{"formula": "product complex of the gas-phase reaction Si(CH3)2(N(CH3)2)2 + Si(OH)3(Si(OH)3) → Si(CH3)2(N(CH3)2)(Si(OH)3) + Si(OH)3(N(CH3)2)", "case": "singlet; second reactant: a molecular model of an oxygen vacancy, which is an Si-Si bond; surface modeled: silica", "xc": "ωB97X-D3(BJ)", "silicon–nitrogen distance for the bond that the reaction forms [angstrom]": 1.74, "Mayer bond order (MBO) of the Si–N bond created during the reaction": 0.99}